YAlAs2 (Amm2, #38) | r2SCAN+rVV10 | magnetization M 0.00 Bohr magnetons per atom